DFT results

Compound, Space group, Theory, Remark, Effective mass of electrons [m_e]
Be3Ga4Si3B2N12, "Pc, No. 7", r2SCAN, -, 0.46
Sr4GeSi3O8(OH)8, "P1, No. 1", "HSE06 with spin-orbit coupling where it matters, over all directions", -, 0.48
Ho2OCl3, "C2/m, No. 12", "HSE06 with spin-orbit coupling where it matters, over all directions", without spin-orbit coupling, 2.11
NaAlSiSe4, "I-4, No. 82", "r2SCAN, without spin-orbit coupling, over all directions", -, 0.77
RbAg2VO4, "I-42m, No. 121", r2SCAN+rVV10, -, 1.02
strontium carbide (SrC2), "C2/m, No. 12", "HSE06 with spin-orbit coupling where it matters, over all directions", -, 0.53
TlAl3(BO3)4, "R32, No. 155", r2SCAN+rVV10, -, 0.55
LiGaGe2N4, "I-4, No. 82", "r2SCAN, without spin-orbit coupling, over all directions", -, 0.25